Calculations on Mo(CO)6 adsorbed on a full inhibitor layer of acetic acid (bound by AcOH + OH* → C2H3O2* + H2O; 3.4 per nm²), less one molecule per cell, on a-SiO₂ (4.1 OH/nm²) (surface cell area 1.45 nm², p = 10 Pa) with transition-state theory on ωB97M-V//r2SCAN+rVV10 (remark: not checked against measurements; one patch of a glass that a learned potential made; the slab has a lower form; with estimated vibrations) yield a log₁₀ of the equilibrium fractional surface coverage of the undissociated molecule at 250 °C, reactions excluded of -6.8.